formula & system & method & remark & result \\
\hline
peroxide center from intrinsic hole trapping (q = +2) in amorphous indium-gallium-zinc oxide with a metal atom ratio of 10:1:1 & on atoms within a few Å of an O site at the top of the valence band, originally bonded to Ga at 1.90 Å, Zn at 2.07 Å, In at 2.20 Å, In at 2.27 Å & HISS & a learned potential made the glass; not checked against measurements, and a related check on crystals missed; one site in one model & transition level ε(+2/0) measured down from the CBM 1.35 eV; transition level ε(+2/0) measured from the VBM 1.49 eV \\
amorphous InGaZnO$_{4}$ & O atom (bonded to 3 In and 1 Ga; to 2 In and 1 Ga without the defect; 3.35 Å from the defect) at interstitial H (charge -1; as a hydroxyl; nearest metals Zn at 2.3 Å, Ga at 2.5 Å, Zn at 2.8 Å, Ga at 2.9 Å and Ga at 3.2 Å) & LAK on r2SCAN geometries & such values missed their lab check; a learned potential made the glass; it may ionize in a larger cell; metals trap two of the electrons, and in HSE06 such forms are almost never as stable as charge +1; includes a lasting rearrangement of the glass & ¹⁷O QCC (C_Q) 3.99 MHz \\
amorphous In-Ga-Zn-O (In:Ga:Zn = 1:1:4) & O atom (bonded to 1 In, 1 Ga and 2 Zn; 2.87 Å from the defect) at an O vacancy (charge 0; the missing O was bonded to 1 In, 1 Ga and 1 Zn; nearest metals In at 1.1 Å, Zn at 1.8 Å, Ga at 2.9 Å, Zn at 3.1 Å and Zn at 3.3 Å) & r²SCAN & not checked against measurements; a learned potential made the glass; with the core hole its sign may differ & initial-state O 1s core-level binding energy shift relative to the O average in the defect-free film 0.65 eV; initial-state ΔBE(O 1s) vs. the same atom without the defect -0.05 eV \\
amorphous SiO$_{2}$ with a surface OH concentration of 4.1 per nm² & reaction O-H* + SiMe3(NHSiMe3) → O-SiMe3* + SiMe3(NH2) (first ligand exchange), 1.45 nm² supercell & ωB97M-V//r2SCAN+rVV10 with a CCSD(T) cluster correction & r2SCAN+rVV10 missed its lab check on barriers; one patch of a glass that a learned potential made & E$_{a}$ (relative to an intermediate) 0.53 eV; ΔE$_{TS}$ with reactants at infinite separation as reference -0.54 eV; reverse activation energy from the adsorbed products 0.95 eV; effective energy barrier including the desorption step (largest climb from any state to any later state) 0.69 eV \\